DFT results

| formula | symmetry | system | functional | remark | result |
|---|---|---|---|---|---|
| amorphous 5:1:6 indium-gallium-zinc oxide | - | O atom (bonded to 2 In and 1 Zn; to 3 In and 1 Zn without the defect; 2.84 Å from the defect) at an O vacancy holding one H (charge +1; as H on metal; the missing O was bonded to 1 In, 1 Ga and 1 Zn; nearest metals Zn at 1.8 Å, Ga at 2.0 Å, In at 2.7 Å, Zn at 3.3 Å and Zn at 3.4 Å) | HSE06 on r2SCAN geometries | such values missed their lab check; a learned potential made the glass | nuclear quadrupole coupling constant C_Q of ¹⁷O 3.38 MHz |
| P at the coincidence interface of Cu(111) with Ta-terminated WC-type TaN(0001) | - | one solute atom per 0.66 nm², matched at 4:3 surface cells, rotated by 30°, TaN strained by -0.6% and -0.6% | PBEsol | not checked against measurements; an idealized interface, with no sites tried inside the TaN | impurity segregation energy from substitutional solution in bulk copper, energetically most favourable site (negative if bound) -0.75 eV |
| a-SiO2 with 4.1 F atoms/nm² | - | etch step (*O)2SiF2 + CH3F(g) → (*O)SiF3 + *OCH3 (CH3F breaking the Si-O back bond), attack on the 1.61 Å bond of the Si with pre-reaction bonds to F (1.56, 1.58 Å) and O (1.60, 1.61 Å), in a cell of 1.45 nm² | rev-vdW-DF2//r2SCAN+rVV10 | r2SCAN+rVV10 missed its lab check on barriers; one patch of a glass that a learned potential made; one site of one small amorphous model; the surface is metastable, as it has a lower form | barrier height ΔE‡ above the adsorbed pre-reaction complex 2.29 eV; relative TS energy (separated reactants = 0) 2.00 eV; reverse barrier height 2.23 eV; ΔE‡_overall (maximum of E_j − E_i with state j after state i) 2.29 eV |
| Si(100)-(2×1) slab with one OH at the same end of every dimer in a row and one H at the opposite end | - | Cl atom (in ClMoO2; bonded to Mo) of the adsorbed product of the step O-H* + MoO2Cl2 → O-MoO2Cl* + HCl, at a coverage of 0.85/nm² | PBEsol ΔSCF on r2SCAN+rVV10 geometries | its lab check passed, but had no case like this; the product may have lower forms; less sure, as electrons probably drifted into a level that the hole pulls down | Cl 2p3/2 binding energy (referenced to the vacuum level of the adsorbate-free surface, calibrated to one measured line) 203.99 eV |
| amorphous InGaZnO4 (cooled at 3 K/ps) | - | O atom (neighbours Ga at 1.87 Å (which has 5 O), In at 2.10 Å (5 O), In at 2.12 Å (4 O); 2.5 Å from the defect) at an O vacancy holding two H (charge 0; as two H on metals; the missing O was bonded to 3 In and 1 Zn; nearest metals Zn at 1.9 Å, In at 2.2 Å, In at 2.2 Å, In at 2.3 Å and Ga at 3.1 Å) | HSE06 on r2SCAN geometries | such values missed their lab check; a learned potential made the glass | nuclear quadrupole coupling constant C_Q of ¹⁷O 5.18 MHz; EFG asymmetry parameter η 0.32 |
| bare W(110) surface | - | inhibitor layer of 1-hexene (bound by BuCHCH2 → C6H11* + ½ H2), surface cell area 1.48 nm², 0.7 molecules nm⁻² | r2SCAN+rVV10 | - | mean C-W bond length to the surface 2.34 angstrom; average Bader partial charge of the largest surface-bound fragment of a molecule -1.02 e; μ_cell(inhibited) − μ_cell(uninhibited), positive for the positive end outward 0.68 e Å |
| amorphous In-Ga-Zn oxide (In:Ga:Zn = 2:2:1) | - | Zn atom (bonded to 4 O at 1.97 to 2.04 Å), defect-free, quenched sample 5 | LAK on r2SCAN geometries | such values missed their lab check; a learned potential made the glass | ⁶⁷Zn quadrupolar coupling constant C_Q -11.4 MHz |
| the reaction CH2CH* → C2H2* + H* on Al/Ir-terminated IrAl(110) | - | - | harmonic transition-state theory on optB88-vdW//rev-vdW-DF2 | the same calculation in rev-vdW-DF2 missed its lab check on barriers | log₁₀ of the forward rate constant k_f (s⁻¹) at 200 °C 8.2; log₁₀ of the forward rate constant k_f (s⁻¹) at 300 °C 9.1; log₁₀ of the forward rate constant k_f (s⁻¹) at 400 °C 9.7; log10 of the reverse reaction rate per site in s⁻¹ at unit coverages and 300 °C 3.0 |
| gaseous [LuI3]2 | - | - | PBE0-D3(BJ) | - | minimum Lu-I distance from the central atom to a ligand 2.744 angstrom; longest center-to-ligand Lu-I distance 2.938 angstrom; partial charge on the central Lu from IAO population analysis 0.74 e; QTAIM atomic charge q(Lu) at the central atom 1.91 e; internuclear distance between the central atoms 4.033 angstrom |
| bare monoclinic HfO2(001) | - | surface Hf atom (bonded to 4 O, and to Cl of the adsorbate; 0.9 Å below the adsorbate-free surface's top heavy atom) beside reacted SiMe3Cl (split into C3H9Si (on O) and Cl (on Hf)), coverage 0.95 per nm² | PBEsol ΔSCF on r2SCAN+rVV10 geometries | its lab check passed, but had no case like this; the surface is metastable, as it has a lower form; its calibration, in a metal, may not carry over; other products may be lower; less sure for a transition metal in a compound | Hf 4f7/2 binding energy (referenced to the vacuum level of the adsorbate-free surface, calibrated to one measured line) 21.78 eV |
| decomposition of surface-bound CH3OH to surface-bound CH3 and OH on silicon-terminated CoSi2(111) | - | - | optB88-vdW//rev-vdW-DF2 | not checked against measurements | ΔE_rxn (species adsorbed separately) -1.25 eV |
| gallium arsenide GaAs | F-43m | As_Ga at the Ga core of the 30° Shockley partial dislocation, Burgers vector 1/6⟨112⟩, line along ⟨110⟩, glide plane (111), core structure: glide set, with its core atoms paired along the line, one defect per 16.0 Å of line | r²SCAN | this method missed its lab check in Si; includes the potential of a charged line, which depends on the cell | binding energy to the dislocation (positive = attractive) for a mid-gap Fermi level, charge state +2 at the core and +1 in the bulk 1.38 eV; defect–dislocation interaction energy at defect charge q = +2, with attraction counted as positive 1.64 eV; defect–dislocation interaction energy at defect charge q = +1, with attraction counted as positive 1.23 eV |
| amorphous Si3N4 with 4.3 NH2 and 4.3 NH per 100 Å² of surface | - | bis(ethylcyclopentadienyl)ruthenium adsorbed on a full inhibitor layer of HCOOH (bound by HCOOH + NH2* → CHO2* + NH3; 4.3 per nm²), 1.16 nm² supercell, gas pressure 10 Pa | transition-state theory on r2SCAN+rVV10 | not checked against measurements; one patch of a glass that a learned potential made; the slab has a lower form; with estimated vibrations | log10 of the equilibrium fractional coverage by the intact molecule at 250 °C, ignoring reactions -4.6 |
| bare Mo(110) surface | - | reaction [C4H7O]* + Hf(NMe2)4 → NMe2* + [C4H7O]Hf(NMe2)3* (Hf(NMe2)4 = tetrakis(dimethylamido)hafnium) at a full inhibitor layer of butanal (bound by butanal → C4H7O* + ½ H2; 5.9 per nm²), 1.54 nm² supercell, gas pressure 10 Pa | transition-state theory on r2SCAN+rVV10 | not checked against measurements; from a constrained structure, not a true saddle; the final products' energy is unknown; with estimated vibrations | common logarithm of the net per-site reaction rate in s⁻¹ at 150 °C, competition from other reactions ignored -68.2; common logarithm of the net per-site reaction rate in s⁻¹ at 250 °C, competition from other reactions ignored -56.4; common logarithm of the net per-site reaction rate in s⁻¹ at 350 °C, competition from other reactions ignored -48.3 |
| bare bixbyite In2O3(111) | - | Si atom (in C3H9Si; bonded to 3 C, and to O of the surface) of the adsorbed product of the step SiMe3(NMe2) → SiMe3* + NMe2*, coverage 0.56 per nm² | r2SCAN+rVV10 | the product may have lower forms | shortest Si–C bond length 1.86 angstrom; longest Si–C bond 1.88 angstrom; d(Si–O_surf) 1.68 angstrom; height relative to the topmost heavy atom of the surface before adsorption 1.8 angstrom |
| Pbca HfO2 doped with Ta on 12.5% of cation sites, charge-compensated by vacancies on 3.12% of cation sites | - | zero stress, one Hf27Ta4O64 special quasirandom structure (SQS) | r2SCAN+rVV10 | not checked against measurements | smallest pseudocubic lattice constant 4.969 angstrom; length of the middle pseudocubic axis 5.038 angstrom; pseudocubic long-axis length 5.203 angstrom |
| magnesium-doped wurtzite ZnO (33.3% of cation sites) | - | zero stress, one Zn32Mg16O48 special quasirandom structure (SQS), single-domain | r²SCAN | not checked against measurements | C11 207 GPa; C12 119 GPa; C13 105 GPa; C33 197 GPa; C44 44 GPa |
| GaN in the P63mc structure containing 9.2×10²⁰ germanium impurities per cubic centimeter on 2.08% of the nitrogen lattice positions | - | neutral dopants on a regular lattice, r2SCAN cell of the dopant-free crystal, SOC off | r²SCAN | not checked against measurements | host-core-aligned shift of the conduction band minimum (CBM) with doping 0.086 eV; spectral weight retained by the conduction band edge 95 %; Ge character of the CBM 0.9 %; CBM spin splitting (minority − majority) 0.012 eV |
| gaseous B(SiH3)2⁻ | - | triplet, anion of: bis(silyl)boron | ωB97M-V//ωB97X-D3(BJ) | the singlet is spin-contaminated, so the true gap is probably about twice this | E_el(S = 0) − E_el(S = 1) 0.41 eV |
| non-polar orthorhombic (Pbcn) HfO2 with Gd on 6.25% of the cation sites and Nb on 6.25% of the cation sites | - | stress-free, one quasi-random Hf28Gd2Nb2O64 cell | PBEsol | not checked against measurements | energy relative to the polar orthorhombic Pca2_1 phase 59.8 meV per formula unit |
| gaseous ReO(NMe2) | - | name: (dimethylamido)oxorhenium | binary-encounter-Bethe (BEB) theory on Hartree-Fock orbitals with an ωB97M-V threshold | not checked against measurements; Hartree-Fock's electronic state may differ from DFT's | maximum total EI cross section 13.7 Å²; electron impact energy at maximum σ_ion 78 eV |
| the aqueous cleavage of the Si-Ge bond of SiH2(GeH3)-GeH3 (a cluster model of SiGe) by HF | - | 3 further explicit waters, etchant at 1 mol/L, associative path | PBE0-D3(BJ)/SMD//B3LYP-D4 | this method missed its lab check; in ωB97M-V/SMD it lies below a neighboring minimum, so is no barrier from that side | free energy of TS1 with respect to the isolated reactants at 25 °C (Si–F formation with 2 H transfers) 72.1 kJ mol⁻¹; free energy of the H-transfer transition state TS3 relative to the isolated reactants at 25 °C 89.4 kJ mol⁻¹ |
| CH2CHCH* → CHCHCH* + H* on Al/Rh-terminated RhAl(110) | - | - | rev-vdW-DF2 | - | C–H distance in the transition state, breaking bond 1.70 angstrom; ν‡ (magnitude of the imaginary frequency, fixed slab) 766 cm-1; net charge on the adsorbate at the saddle point (Bader partitioning) -1.30 e; zero-point vibrational energy correction to the forward reaction barrier -0.13 eV |
| the gas-phase dissociation Si(iPr)Cl2 → Si(iPr)Cl + Cl | - | - | PBE0-D3(BJ)//ωB97X-D3(BJ) | not checked against measurements | 0 K bond dissociation energy 3.59 eV |
| 4H-SiC | - | Mn(Si) defect, 4H stacking, Q = -1 e, electron spin 2, quasi-cubic (k) Si position, symmetry ≈ Cs | HSE06 | - | total spin-up minus spin-down population of the C atoms -0.07 electrons; total spin-up minus spin-down population of the Mn atoms 3.85 electrons; total spin-up minus spin-down population of the Si atoms 0.21 electrons |
| CCCHO + O → CCCO + OH reaction with all species adsorbed on Rh(211) | - | - | rev-vdW-DF2 | not checked against measurements | ΔE_rxn (species adsorbed separately) -0.52 eV |
| dissociation of gaseous RuCl3(NH2) into RuCl3 and NH2 | - | - | PBE0-D3(BJ)//ωB97X-D3(BJ) | not checked against measurements | 0 K bond dissociation energy 2.39 eV |
| H-covered Si(001)-2×1 | - | reaction Ge2H6(g) + H* → GeH3* + GeH4(g) (exchange with a surface group; the molecule's Ge atom gives one of its own H atoms to the leaving group, and takes the surface's) at a surface Ge atom next to Ge, 2.36 nm² cell | ωB97M-V//r2SCAN+rVV10 with a CCSD(T) cluster correction | not checked against measurements | ΔE_ads before reaction (negative if bound) -0.49 eV; reaction energy from separated reactants to separated products -0.31 eV; reaction energy excluding product desorption (separated reactants to adsorbed products) -0.60 eV; E_des of the gaseous product 0.29 eV |
| wurtzite ZnO with Mg on 16.7% of the cation sites | - | (0001) film at -2% biaxial strain, one quasi-random Zn40Mg8O48 cell, lowest unconstrained path found for polarization reversal in 48 formula units | HSE06 on r2SCAN+rVV10 geometries | not checked against measurements | energy barrier for polarization reversal 58.8 meV per formula unit |
| RuF* → Ru* + F* on N-precovered Ru(0001) (5.9 N/nm²) | - | surface cell area 1.02 nm² | harmonic transition-state theory on rev-vdW-DF2 | this method missed its lab check on clean surfaces' barriers; the layer rearranges into a higher form than its reference, and a lower one may exist | log₁₀ of the forward rate constant k_f (s⁻¹) at 200 °C 1.2; log₁₀ of the forward rate constant k_f (s⁻¹) at 300 °C 3.1; log₁₀ of the forward rate constant k_f (s⁻¹) at 400 °C 4.5; log10 of the reverse reaction rate per site in s⁻¹ at unit coverages and 300 °C 10.0 |
| Al3Ir | P63/mmc | randomly placed Ir vacancies, 6.2 per 100 lattice sites, or 25% of the Ir sites | r2SCAN on PBEsol geometries | the perfect host distorts too; many defects may have changed form on relaxing | density of states at the Fermi level 0.21 states/(eV atom) |
| diffusion of subsurface H toward the Al-terminated Al3Ti(110) surface | - | 1.4 H atoms/nm², from the lowest-energy site at a depth of 2.15–4.3 Å to the lowest-energy site within 2.15 Å below the surface | rev-vdW-DF2 | not checked against measurements | zero-point-exclusive overall barrier height 0.21 eV; ZPE correction to the activation energy -0.01 eV; frequency factor at 300 °C 7.6e+12 s⁻¹ |